DFT results

Task: estimate the r²SCAN result for CoAsS (space group P213).
Answer: Co root mean square displacement (1D RMSD) at 0 K 0.035 angstrom, As root mean square displacement (1D RMSD) at 0 K 0.034 angstrom and S root mean square displacement (1D RMSD) at 0 K 0.042 angstrom

Task: estimate the r²SCAN result for orthorhombic CaNiGa₂ (space group Cmcm).
Answer: Ca root mean square displacement (1D RMSD) at 0 K 0.053 angstrom, Ni root mean square displacement (1D RMSD) at 0 K 0.044 angstrom and Ga root mean square displacement (1D RMSD) at 0 K 0.045 angstrom

Q: What does r²SCAN+rVV10 give for rhombohedral Cs₄PbCl₆ (space group R3̄c)?
A: The Cs root mean square displacement (1D RMSD) at 0 K is 0.052 angstrom, the Pb root mean square displacement (1D RMSD) at 0 K is 0.040 angstrom and the Cl root mean square displacement (1D RMSD) at 0 K is 0.069 angstrom.

Task: estimate the r²SCAN result for Ca3Al2N4 (space group Pnna).
Answer: Ca root mean square displacement (1D RMSD) at 0 K 0.049 angstrom, Al root mean square displacement (1D RMSD) at 0 K 0.044 angstrom and N root mean square displacement (1D RMSD) at 0 K 0.057 angstrom

Q: What does r²SCAN give for rhombohedral Ba₃Lu₄O₉ (space group R3)?
A: The Ba root mean square displacement (1D RMSD) at 0 K is 0.042 angstrom, the Lu root mean square displacement (1D RMSD) at 0 K is 0.029 angstrom and the O root mean square displacement (1D RMSD) at 0 K is 0.062 angstrom.

Q: What does r²SCAN+rVV10 give for monoclinic BiAlCl₆ (space group P2₁/c)?
A: The Bi root mean square displacement (1D RMSD) at 0 K is 0.041 angstrom, the Al root mean square displacement (1D RMSD) at 0 K is 0.059 angstrom and the Cl root mean square displacement (1D RMSD) at 0 K is 0.068 angstrom.

Q: What does r²SCAN+rVV10 give for orthorhombic BaSrMgAsP (space group Cmc2₁)?
A: The Ba root mean square displacement (1D RMSD) at 0 K is 0.041 angstrom, the Sr root mean square displacement (1D RMSD) at 0 K is 0.043 angstrom, the Mg root mean square displacement (1D RMSD) at 0 K is 0.059 angstrom, the As root mean square displacement (1D RMSD) at 0 K is 0.043 angstrom and the P root mean square displacement (1D RMSD) at 0 K is 0.054 angstrom.

Q: What does r²SCAN give for rhombohedral Sc₈N₅ (space group R3̄m)?
A: The Sc root mean square displacement (1D RMSD) at 0 K is 0.041 angstrom and the N root mean square displacement (1D RMSD) at 0 K is 0.054 angstrom.

Q: What does r²SCAN give for wurtzite-kesterite Ag₂ZnSiS₄?
A: The Ag root mean square displacement (1D RMSD) at 0 K is 0.054 angstrom, the Zn root mean square displacement (1D RMSD) at 0 K is 0.050 angstrom, the Si root mean square displacement (1D RMSD) at 0 K is 0.048 angstrom and the S root mean square displacement (1D RMSD) at 0 K is 0.053 angstrom.

Task: estimate the r²SCAN+U result for monoclinic CaCoP₄O₁₂ (space group C2/c).
Answer: Ca root mean square displacement (1D RMSD) at 0 K 0.048 angstrom, Co root mean square displacement (1D RMSD) at 0 K 0.042 angstrom, P root mean square displacement (1D RMSD) at 0 K 0.042 angstrom and O root mean square displacement (1D RMSD) at 0 K 0.062 angstrom

Task: estimate the r²SCAN+U result for MnAl2O4 spinel (space group Fd-3m).
Answer: Mn root mean square displacement (1D RMSD) at 0 K 0.040 angstrom, Al root mean square displacement (1D RMSD) at 0 K 0.043 angstrom and O root mean square displacement (1D RMSD) at 0 K 0.050 angstrom

Q: What does r²SCAN+rVV10 give for RbI3 (space group Pnma)?
A: The Rb root mean square displacement (1D RMSD) at 0 K is 0.062 angstrom and the I root mean square displacement (1D RMSD) at 0 K is 0.052 angstrom.

Task: estimate the r²SCAN result for ZnBeSe2 (space group P3m1).
Answer: Zn root mean square displacement (1D RMSD) at 0 K 0.046 angstrom, Be root mean square displacement (1D RMSD) at 0 K 0.071 angstrom and Se root mean square displacement (1D RMSD) at 0 K 0.040 angstrom

Q: What does r²SCAN give for β-MoGe₂ (space group I4/mmm)?
A: The Mo root mean square displacement (1D RMSD) at 0 K is 0.031 angstrom and the Ge root mean square displacement (1D RMSD) at 0 K is 0.037 angstrom.

Task: estimate the r²SCAN+rVV10 result for tetragonal CdZnSn₂As₄ (space group I4̄).
Answer: Cd root mean square displacement (1D RMSD) at 0 K 0.045 angstrom, Zn root mean square displacement (1D RMSD) at 0 K 0.050 angstrom, Sn root mean square displacement (1D RMSD) at 0 K 0.039 angstrom and As root mean square displacement (1D RMSD) at 0 K 0.043 angstrom

Q: What does r²SCAN give for ZnSnP2O7 (space group P-1)?
A: The Zn root mean square displacement (1D RMSD) at 0 K is 0.049 angstrom, the Sn root mean square displacement (1D RMSD) at 0 K is 0.043 angstrom, the P root mean square displacement (1D RMSD) at 0 K is 0.044 angstrom and the O root mean square displacement (1D RMSD) at 0 K is 0.063 angstrom.

Task: estimate the r²SCAN+rVV10 result for monoclinic CsGa₃S₅ (space group P2₁/c).
Answer: Cs root mean square displacement (1D RMSD) at 0 K 0.051 angstrom, Ga root mean square displacement (1D RMSD) at 0 K 0.045 angstrom and S root mean square displacement (1D RMSD) at 0 K 0.056 angstrom

Task: estimate the r²SCAN+rVV10 result for AgCrTe2 (space group R3m).
Answer: Ag root mean square displacement (1D RMSD) at 0 K 0.055 angstrom, Cr root mean square displacement (1D RMSD) at 0 K 0.045 angstrom and Te root mean square displacement (1D RMSD) at 0 K 0.039 angstrom

Q: What does r²SCAN+rVV10 give for orthorhombic Ca₂ZrSe₄ (space group Pbam)?
A: The Ca root mean square displacement (1D RMSD) at 0 K is 0.056 angstrom, the Zr root mean square displacement (1D RMSD) at 0 K is 0.045 angstrom and the Se root mean square displacement (1D RMSD) at 0 K is 0.043 angstrom.

Q: What does r²SCAN give for Zn₂SiO₄-V?
A: The Zn root mean square displacement (1D RMSD) at 0 K is 0.042 angstrom, the Si root mean square displacement (1D RMSD) at 0 K is 0.039 angstrom and the O root mean square displacement (1D RMSD) at 0 K is 0.053 angstrom.

Task: estimate the r²SCAN+rVV10 result for Pt2Se3 (space group R-3m).
Answer: Pt root mean square displacement (1D RMSD) at 0 K 0.029 angstrom and Se root mean square displacement (1D RMSD) at 0 K 0.038 angstrom

Q: What does r²SCAN+U give for CaMg6VO8 (space group P4/mmm)?
A: The Ca root mean square displacement (1D RMSD) at 0 K is 0.039 angstrom, the Mg root mean square displacement (1D RMSD) at 0 K is 0.049 angstrom, the V root mean square displacement (1D RMSD) at 0 K is 0.037 angstrom and the O root mean square displacement (1D RMSD) at 0 K is 0.053 angstrom.

Q: What does r²SCAN+rVV10 give for RbLuSe2 (space group R-3m)?
A: The Rb root mean square displacement (1D RMSD) at 0 K is 0.050 angstrom, the Lu root mean square displacement (1D RMSD) at 0 K is 0.035 angstrom and the Se root mean square displacement (1D RMSD) at 0 K is 0.042 angstrom.

Q: What does r²SCAN give for CdGeN2 (space group I-42d)?
A: The Cd root mean square displacement (1D RMSD) at 0 K is 0.037 angstrom, the Ge root mean square displacement (1D RMSD) at 0 K is 0.033 angstrom and the N root mean square displacement (1D RMSD) at 0 K is 0.051 angstrom.

Q: What does r²SCAN+U give for tetragonal CrTiTaO₆ (space group P4₂nm)?
A: The Cr root mean square displacement (1D RMSD) at 0 K is 0.035 angstrom, the Ti root mean square displacement (1D RMSD) at 0 K is 0.041 angstrom, the Ta root mean square displacement (1D RMSD) at 0 K is 0.030 angstrom and the O root mean square displacement (1D RMSD) at 0 K is 0.052 angstrom.

Task: estimate the r²SCAN result for SrScO(AsO4) (space group C2/c).
Answer: Sr root mean square displacement (1D RMSD) at 0 K 0.044 angstrom, Sc root mean square displacement (1D RMSD) at 0 K 0.043 angstrom, As root mean square displacement (1D RMSD) at 0 K 0.035 angstrom and O root mean square displacement (1D RMSD) at 0 K 0.060 angstrom

Q: What does r²SCAN+rVV10 give for rhombohedral ordered Mg₀.₅Cd₀.₅Te (space group R3m)?
A: The Mg root mean square displacement (1D RMSD) at 0 K is 0.064 angstrom, the Cd root mean square displacement (1D RMSD) at 0 K is 0.049 angstrom and the Te root mean square displacement (1D RMSD) at 0 K is 0.044 angstrom.

Task: estimate the r²SCAN+U result for CsTiF4 (space group P4/nmm).
Answer: Cs root mean square displacement (1D RMSD) at 0 K 0.049 angstrom, Ti root mean square displacement (1D RMSD) at 0 K 0.042 angstrom and F root mean square displacement (1D RMSD) at 0 K 0.073 angstrom

Task: estimate the r²SCAN result for cubic Sc₃MgC (space group Pm3̄m).
Answer: Sc root mean square displacement (1D RMSD) at 0 K 0.046 angstrom, Mg root mean square displacement (1D RMSD) at 0 K 0.059 angstrom and C root mean square displacement (1D RMSD) at 0 K 0.060 angstrom

Task: estimate the r²SCAN result for trigonal Na₂BaMg(PO₄)₂ (space group P3̄).
Answer: Na root mean square displacement (1D RMSD) at 0 K 0.068 angstrom, Ba root mean square displacement (1D RMSD) at 0 K 0.038 angstrom, Mg root mean square displacement (1D RMSD) at 0 K 0.050 angstrom, P root mean square displacement (1D RMSD) at 0 K 0.040 angstrom and O root mean square displacement (1D RMSD) at 0 K 0.061 angstrom

Q: What does r²SCAN+U give for spinel LiFeCr₄O₈?
A: The Li root mean square displacement (1D RMSD) at 0 K is 0.078 angstrom, the Fe root mean square displacement (1D RMSD) at 0 K is 0.038 angstrom, the Cr root mean square displacement (1D RMSD) at 0 K is 0.036 angstrom and the O root mean square displacement (1D RMSD) at 0 K is 0.050 angstrom.

Task: estimate the r²SCAN+U+rVV10 result for MnSb2F12 (space group P-1).
Answer: Mn root mean square displacement (1D RMSD) at 0 K 0.048 angstrom, Sb root mean square displacement (1D RMSD) at 0 K 0.038 angstrom and F root mean square displacement (1D RMSD) at 0 K 0.068 angstrom